Simulation summary

According to r2SCAN, Ti3Ta (space group Cmcm) has a mean imaginary dielectric constant ε₂ due to interband transitions at wavelengths of 800 to 2500 nm of 33.